Computed values

SCAN run on orthorhombic GaTaO4 (gallium tantalate) (Pnc2, No. 30) (remark: doubtful: it includes the strain energy of another functional's geometry) finished: heat of formation = -2.67 eV atom⁻¹
HISS+SOC run on trigonal Hf2TaS2Se4 (P3m1, No. 156) finished: electronic density of states near the Fermi level (within about 0.2 eV) = 0.226 states/eV per atom